Computed values

formula; case; theory; remark; result
N-doped Si3Ge (P-4m2, 6.25% of Ge sites substituted, 7.5×10²⁰ cm⁻³); ordered alloy, periodic array of neutral dopants, at the undoped r2SCAN lattice, site symmetry m, no spin-orbit coupling; LAK on r²SCAN geometries; "not checked against measurements; another form is close in energy, and other methods may prefer it"; "mag. moment/dopant 1 μ_B; magnetic moment of the nitrogen atom 0.06 μ_B; spin moment on the atoms adjacent to N 0.26 μ_B"
cubic SiC (3C, F-43m) with 6.25% of the silicon atoms replaced by indium (3.0×10²¹ cm⁻³); periodic array of neutral dopants, at the undoped r2SCAN lattice, site symmetry -43m; r²SCAN; "not checked against measurements; the moment in the relaxation may come from a coarse k-mesh"; mag. moment/dopant 0.21 μ_B
3C-SiC (F-43m) with B on 1.56% of the C sites (7.6×10²⁰ cm⁻³); periodic array of neutral dopants, at the undoped r2SCAN lattice, no spin-orbit coupling; TASK on r²SCAN geometries; "not checked against measurements; its carriers are neither clearly free nor bound"; "mag. moment/dopant 0.96 μ_B; magnetic moment of the boron atom 0.15 μ_B; spin moment on the atoms adjacent to B 0.08 μ_B"
In2O3:W (Ia-3, 6.25% of In sites, [W] = 1.9×10²¹ cm⁻³); periodic array of neutral dopants, site beside 6 O, at the undoped r2SCAN lattice, site symmetry 2, no spin-orbit coupling; HSE06 on r²SCAN geometries; "not checked against measurements; another form is close in energy, and other methods may prefer it"; "mag. moment/dopant 1.51 μ_B; magnetic moment of the tungsten atom 1.52 μ_B; spin moment on the atoms adjacent to W -0.02 μ_B"
monoclinic Ga2O3 (β phase, C2/m) with a substitutional Nb density of 9.5×10²⁰/cm³ (2.5% of the Ga lattice sites); periodic array of neutral dopants, site beside 6 O, at the undoped r2SCAN lattice, site symmetry m, no spin-orbit coupling; LAK on r²SCAN geometries; "not checked against measurements; dopant states pin the Fermi level, so the carrier count is an estimate"; "mag. moment/dopant 1.38 μ_B; magnetic moment of the niobium atom 1.08 μ_B; spin moment on the atoms adjacent to Nb 0.01 μ_B"
2H-WS2:Br (P63/mmc, [Br] = 3.7×10²⁰ cm⁻³, 1% of S sites); bulk layered crystal, periodic array of neutral dopants, at the undoped r2SCAN+rVV10 lattice, no spin-orbit coupling; LAK on r²SCAN+rVV10 geometries; "not checked against measurements; its carriers are neither clearly free nor bound"; "mag. moment/dopant 0.81 μ_B; magnetic moment of the bromine atom 0.03 μ_B; spin moment on the atoms adjacent to Br 0.54 μ_B"
4H-SiC (P63mc) with N on 2.78% of the Si sites (1.3×10²¹ cm⁻³); periodic array of neutral dopants, site beside 4 C (quasi-cubic), at the undoped r2SCAN lattice, site symmetry m, no spin-orbit coupling; LAK on r²SCAN geometries; "not checked against measurements; another form is close in energy, and other methods may prefer it"; "mag. moment/dopant 1 μ_B; magnetic moment of the nitrogen atom 0.24 μ_B; spin moment on the atoms adjacent to N 0.27 μ_B"
bulk InP (F-43m) in which 1.56% of the phosphorus sites are occupied by germanium (impurity density 3.1×10²⁰ cm⁻³); periodic array of neutral dopants, at the undoped r2SCAN+rVV10 lattice, no spin-orbit coupling; LAK on r²SCAN geometries; "not checked against measurements; its carriers are neither clearly free nor bound"; "mag. moment/dopant 0.13 μ_B; magnetic moment of the germanium atom 0.02 μ_B; spin moment on the atoms adjacent to Ge 0.01 μ_B"